Calculated properties

## zero-bias MIM junction of FE HfO$_2$(001) (Pca2_1) with Mo(110) on both sides, 8 cation planes thick, bcc Mo strained to fit the film, abrupt single-domain model, polarization counted from cubic fluorite, polarized from bottom to top, with one O moved from the film's outermost layer into the electrode at the bottom interface, one per 79 Å², neutral cell, planes counted from the interface that the polarization points away from
r2SCAN+rVV10 results
remark: not checked against measurements
defect-induced Δ(E$_{band}$ − E$_F$) in cation plane 1: 0.02 eV
defect-induced Δ(E$_{band}$ − E$_F$) in cation plane 2: -0.06 eV
defect-induced Δ(E$_{band}$ − E$_F$) in cation plane 3: -0.07 eV
defect-induced Δ(E$_{band}$ − E$_F$) in cation plane 4: -0.05 eV
defect-induced Δ(E$_{band}$ − E$_F$) in cation plane 5: -0.04 eV
defect-induced Δ(E$_{band}$ − E$_F$) in cation plane 6: -0.03 eV

## (0001)-oriented wurtzite AlN between short-circuited (110)-oriented CoAl electrodes, 8 cation planes thick, CsCl-type CoAl strained to fit the film, abrupt single-domain model, polarized from bottom to top, with one N vacancy in the outermost layer at the top interface, one per 42 Å², neutral cell, planes counted from the interface that the polarization points away from
r2SCAN+rVV10 results
remark: not checked against measurements
defect-induced Δ(E$_{band}$ − E$_F$) in cation plane 1: 0.10 eV
defect-induced Δ(E$_{band}$ − E$_F$) in cation plane 2: 0.09 eV
defect-induced Δ(E$_{band}$ − E$_F$) in cation plane 3: 0.04 eV
defect-induced Δ(E$_{band}$ − E$_F$) in cation plane 4: -0.01 eV
defect-induced Δ(E$_{band}$ − E$_F$) in cation plane 5: -0.06 eV
defect-induced Δ(E$_{band}$ − E$_F$) in cation plane 6: -0.11 eV

## a shorted capacitor of polar (Pca21) HfO2 (001) between Pt(110) electrodes, 8 cation planes thick, fcc Pt strained to fit the film, abrupt single-domain model, polarization counted from cubic fluorite, polarized from bottom to top, with one O moved from the film's outermost layer into the electrode at the top interface, one per 79 Å², neutral cell, planes counted from the interface that the polarization points away from
r2SCAN+rVV10 results
remark: not checked against measurements; the electrode is strained by up to 6.2%; an electrode reconstructed; the defect may be spread over several sites
defect-induced Δ(E$_{band}$ − E$_F$) in cation plane 1: 0.00 eV
defect-induced Δ(E$_{band}$ − E$_F$) in cation plane 2: -0.03 eV
defect-induced Δ(E$_{band}$ − E$_F$) in cation plane 3: -0.07 eV
defect-induced Δ(E$_{band}$ − E$_F$) in cation plane 4: -0.11 eV
defect-induced Δ(E$_{band}$ − E$_F$) in cation plane 5: -0.14 eV
defect-induced Δ(E$_{band}$ − E$_F$) in cation plane 6: -0.17 eV

## orthorhombic (Pca2_1) Hf$_{0.5}$Zr$_{0.5}$O$_2$(001) ferroelectric capacitor with Zr-terminated ZrB$_2$(0001) electrodes at zero bias, 8 cation planes thick, ordered alloy, AlB2-type ZrB2 strained to fit the film, abrupt single-domain model, polarization counted from cubic fluorite, polarized from bottom to top, with one O moved from the film's outermost layer into the electrode at the bottom interface, one per 79 Å², neutral cell, planes counted from the interface that the polarization points away from
r2SCAN+rVV10 results
remark: not checked against measurements; the film became distorted at an interface
defect-induced Δ(E$_{band}$ − E$_F$) in cation plane 1: 0.16 eV
defect-induced Δ(E$_{band}$ − E$_F$) in cation plane 2: 0.06 eV
defect-induced Δ(E$_{band}$ − E$_F$) in cation plane 3: 0.04 eV
defect-induced Δ(E$_{band}$ − E$_F$) in cation plane 4: 0.03 eV
defect-induced Δ(E$_{band}$ − E$_F$) in cation plane 5: 0.01 eV
defect-induced Δ(E$_{band}$ − E$_F$) in cation plane 6: 0.00 eV

## short-circuited TiN(111)/Al$_{0.67}$Sc$_{0.33}$N(0001)/TiN(111) capacitor with a wurtzite film and Ti-terminated electrodes, 8 cation planes thick, ordered alloy with zigzag chains of the rarer cation, rock-salt TiN strained to fit the film, abrupt single-domain model, polarized from bottom to top, with one added N atom in the layer of cation plane 2 from the bottom, one per 55 Å², neutral cell, planes counted from the interface that the polarization points away from
r2SCAN+rVV10 results
remark: not checked against measurements; the electrode is strained by up to 5.6%
defect-induced Δ(E$_{band}$ − E$_F$) in cation plane 1: 0.07 eV
defect-induced Δ(E$_{band}$ − E$_F$) in cation plane 2: 0.43 eV
defect-induced Δ(E$_{band}$ − E$_F$) in cation plane 3: 0.29 eV
defect-induced Δ(E$_{band}$ − E$_F$) in cation plane 4: 0.30 eV
defect-induced Δ(E$_{band}$ − E$_F$) in cation plane 5: 0.24 eV
defect-induced Δ(E$_{band}$ − E$_F$) in cation plane 6: 0.15 eV

## orthorhombic (Pca2_1) Hf$_{0.5}$Zr$_{0.5}$O$_2$(001) ferroelectric capacitor with Ti-terminated TiN(111) electrodes at zero bias, 8 cation planes thick, ordered alloy, rock-salt TiN strained to fit the film, abrupt single-domain model, polarization counted from cubic fluorite, polarized from bottom to top, with one added O atom between cation planes 7 and 8 from the bottom, one per 79 Å², neutral cell, planes counted from the interface that the polarization points away from
r2SCAN+rVV10 results
remark: not checked against measurements; the added atom left the layer that it was put in; the film became distorted at an interface
defect-induced Δ(E$_{band}$ − E$_F$) in cation plane 1: 0.00 eV
defect-induced Δ(E$_{band}$ − E$_F$) in cation plane 2: 0.02 eV
defect-induced Δ(E$_{band}$ − E$_F$) in cation plane 3: 0.04 eV
defect-induced Δ(E$_{band}$ − E$_F$) in cation plane 4: 0.05 eV
defect-induced Δ(E$_{band}$ − E$_F$) in cation plane 5: 0.04 eV
defect-induced Δ(E$_{band}$ − E$_F$) in cation plane 6: -0.02 eV